Calculated properties

| formula | space group | method | result |
|---|---|---|---|
| C12H8AgN3O3S | P-1 | r2SCAN + SOC | hole-band spin splitting 0.00 meV; spin-splitting coefficient αVB 0.00 eV Å; conduction band spin-splitting energy 0.00 meV; spin-splitting parameter α of the conduction band 0.00 eV Å |
| InK₂I₃ | Immm, no. 71 | r2SCAN + SOC | hole-band spin splitting 0.00 meV; spin-splitting coefficient αVB 0.00 eV Å; conduction band spin-splitting energy 0.00 meV; spin-splitting parameter α of the conduction band 0.00 eV Å |
| C13H16N2S | P-1 | r2SCAN + SOC | hole-band spin splitting 0.00 meV; spin-splitting coefficient αVB 0.00 eV Å; conduction band spin-splitting energy 0.00 meV; spin-splitting parameter α of the conduction band 0.00 eV Å |
| NbScSi₂O₈ | I-4m2, no. 119 | r2SCAN + SOC | hole-band spin splitting 0.00 meV; conduction band spin-splitting energy 5 meV; spin-splitting parameter α of the conduction band 0.05 eV Å |
| C₁₁H₁₃N₅O₅ | P1, no. 1 | r2SCAN + SOC | hole-band spin splitting 0.00 meV; conduction band spin-splitting energy 0.00 meV |
| C12H7BrCl2O3S | P-1 | r2SCAN + SOC | hole-band spin splitting 0.00 meV; spin-splitting coefficient αVB 0.00 eV Å; conduction band spin-splitting energy 0.00 meV; spin-splitting parameter α of the conduction band 0.00 eV Å |
| Ba2Re6S11 | R-3c | r2SCAN + SOC | hole-band spin splitting 0.00 meV; spin-splitting coefficient αVB 0.00 eV Å; conduction band spin-splitting energy 0.00 meV; spin-splitting parameter α of the conduction band 0.00 eV Å |
| rhombohedral lead metaniobate | R3m, no. 160 | r2SCAN + SOC | hole-band spin splitting 0.00 meV; conduction band spin-splitting energy 52 meV |
| Sn2P2S6 | C2/m | r2SCAN + SOC | hole-band spin splitting 0.00 meV; spin-splitting coefficient αVB 0.00 eV Å; conduction band spin-splitting energy 0.00 meV; spin-splitting parameter α of the conduction band 0.00 eV Å |
| Np₂PbO₈ | C2/m, no. 12 | r2SCAN + SOC | hole-band spin splitting 0.00 meV; spin-splitting coefficient αVB 0.00 eV Å; conduction band spin-splitting energy 0.00 meV; spin-splitting parameter α of the conduction band 0.00 eV Å |
| C₂H₇N₅O₄ | P2₁/c, no. 14 | r2SCAN + SOC | hole-band spin splitting 0.00 meV; spin-splitting coefficient αVB 0.00 eV Å; conduction band spin-splitting energy 0.00 meV; spin-splitting parameter α of the conduction band 0.00 eV Å |
| K₃FrH₄ | I4/mmm, no. 139 | r2SCAN + SOC | hole-band spin splitting 0.00 meV; spin-splitting coefficient αVB 0.00 eV Å; conduction band spin-splitting energy 0.00 meV; spin-splitting parameter α of the conduction band 0.00 eV Å |
| ordered BaSe₀.₇₅S₀.₂₅ | Pmmm, no. 47 | r2SCAN + SOC | hole-band spin splitting 0.00 meV; spin-splitting coefficient αVB 0.00 eV Å; conduction band spin-splitting energy 0.00 meV; spin-splitting parameter α of the conduction band 0.00 eV Å |
| ScInWO6 | P-31c | r2SCAN + SOC | hole-band spin splitting 0.00 meV; spin-splitting coefficient αVB 0.00 eV Å; conduction band spin-splitting energy 0.00 meV; spin-splitting parameter α of the conduction band 0.00 eV Å |
| HfInAgTe₃ | P2₁/m, no. 11 | r2SCAN + SOC | hole-band spin splitting 0.00 meV; spin-splitting coefficient αVB 0.00 eV Å; conduction band spin-splitting energy 0.00 meV; spin-splitting parameter α of the conduction band 0.00 eV Å |
| Bi₂Rb₂CsBr₉ | P-3m1, no. 164 | r2SCAN + SOC | hole-band spin splitting 0.00 meV; spin-splitting coefficient αVB 0.00 eV Å; conduction band spin-splitting energy 0.00 meV; spin-splitting parameter α of the conduction band 0.00 eV Å |
| SnBr4 | P21/c | r2SCAN + SOC | hole-band spin splitting 0.00 meV; spin-splitting coefficient αVB 0.00 eV Å; conduction band spin-splitting energy 0.00 meV; spin-splitting parameter α of the conduction band 0.00 eV Å |
| Cs2Ca3Br8 | C2/m | r2SCAN + SOC | hole-band spin splitting 0.00 meV; spin-splitting coefficient αVB 0.00 eV Å; conduction band spin-splitting energy 0.00 meV; spin-splitting parameter α of the conduction band 0.00 eV Å |
| LaTaON₂ (lanthanum tantalum oxynitride) | Pmc2₁, no. 26 | r2SCAN + SOC | hole-band spin splitting 0.00 meV; conduction band spin-splitting energy 35 meV; spin-splitting parameter α of the conduction band 0.55 eV Å |
| HgP₂ | R3m, no. 160 | r2SCAN + SOC | hole-band spin splitting 12 meV; conduction band spin-splitting energy 0.00 meV; spin-splitting parameter α of the conduction band 0.07 eV Å |
| C₁₄H₁₉N₃ | P2₁, no. 4 | r2SCAN + SOC | hole-band spin splitting 0.00 meV; conduction band spin-splitting energy 0.00 meV |
| G-La2Si2O7 | P21/c | r2SCAN + SOC | hole-band spin splitting 0.00 meV; spin-splitting coefficient αVB 0.00 eV Å; conduction band spin-splitting energy 0.00 meV; spin-splitting parameter α of the conduction band 0.00 eV Å |
| AuCs₃Ge₄ | Pmmn, no. 59 | r2SCAN + SOC | hole-band spin splitting 0.00 meV; spin-splitting coefficient αVB 0.00 eV Å; conduction band spin-splitting energy 0.00 meV; spin-splitting parameter α of the conduction band 0.00 eV Å |
| KB₅O₇(OH)₂·H₂O | P2₁/c, no. 14 | r2SCAN + SOC | hole-band spin splitting 0.00 meV; spin-splitting coefficient αVB 0.00 eV Å; conduction band spin-splitting energy 0.00 meV; spin-splitting parameter α of the conduction band 0.00 eV Å |
| SnBiF₅ | Cm, no. 8 | r2SCAN + SOC | hole-band spin splitting 8 meV; conduction band spin-splitting energy 36 meV; spin-splitting parameter α of the conduction band 0.28 eV Å |
| BiAcK₂S₄ | P2/m, no. 10 | r2SCAN + SOC | hole-band spin splitting 0.00 meV; spin-splitting coefficient αVB 0.00 eV Å; conduction band spin-splitting energy 0.00 meV; spin-splitting parameter α of the conduction band 0.00 eV Å |
| In₂CdCl₂F₂ | C2/m, no. 12 | r2SCAN + SOC | hole-band spin splitting 0.00 meV; spin-splitting coefficient αVB 0.00 eV Å; conduction band spin-splitting energy 0.00 meV; spin-splitting parameter α of the conduction band 0.00 eV Å |
| CrThO₁₀I₂ | P2₁2₁2₁, no. 19 | r2SCAN + SOC | hole-band spin splitting 1 meV; conduction band spin-splitting energy 0.00 meV |
| ScZnCsTe₃ | Cmcm, no. 63 | r2SCAN + SOC | hole-band spin splitting 0.00 meV; spin-splitting coefficient αVB 0.00 eV Å; conduction band spin-splitting energy 0.00 meV; spin-splitting parameter α of the conduction band 0.00 eV Å |
| C₁₅H₁₆BrNO₄ | P2₁, no. 4 | r2SCAN + SOC | hole-band spin splitting 0.00 meV; conduction band spin-splitting energy 0.00 meV |
| YIn3Se6 | P21/m | r2SCAN + SOC | hole-band spin splitting 0.00 meV; spin-splitting coefficient αVB 0.00 eV Å; conduction band spin-splitting energy 0.00 meV; spin-splitting parameter α of the conduction band 0.00 eV Å |
| AgCSO₃F₃ (AgOTf) | R-3, no. 148 | r2SCAN + SOC | hole-band spin splitting 0.00 meV; spin-splitting coefficient αVB 0.00 eV Å; conduction band spin-splitting energy 0.00 meV; spin-splitting parameter α of the conduction band 0.00 eV Å |